DFT results

| formula | symmetry | system | method | strain energy [meV atom⁻¹] | direction-averaged in-plane stress σip (positive for tension) [GPa] |
|---|---|---|---|---|---|
| B20 RuGe | P2_13 | -1% equibiaxial strain in (111) | DFT-PBE | 3.677 | -3.725 |